Simulation summary

[PBEsol] single-layer SnS-type Sn2STe with upper Sn/S and lower Sn/Te atoms, structure relaxed starting from a polar configuration (remark: not checked against measurements): in-plane lattice constant along armchair = 4.496 Å, a_zigzag = 4.247 Å, vertical distance between the topmost and bottommost atoms = 2.87 Å, polar cation displacement along the armchair direction = 0.316 Å, 2D polarization (in-plane) = 250 pC/m, electrostatic potential step ΔV (upper minus lower vacuum) = 0.042 V
[r²SCAN] an SnS-type monolayer of SnSiSe2 (Si and Se above, Sn and Se below), relaxed from a polar start (remark: not checked against measurements; another form is lower than the polar one): in-plane lattice constant along armchair = 4.949 Å, a_zigzag = 3.774 Å, vertical distance between the topmost and bottommost atoms = 2.76 Å, polar cation displacement along the armchair direction = 0.702 Å, electrostatic potential step ΔV (upper minus lower vacuum) = -0.883 V